cuprite (dicopper oxide), under biaxial strain of +2.4% in the (001) plane | GW (G0W0@PBE) | computed smallest direct gap: 0.917 eV; vs expt.: unstrained Cu2O (Pn-3m): band gap 2.0 eV (bulk)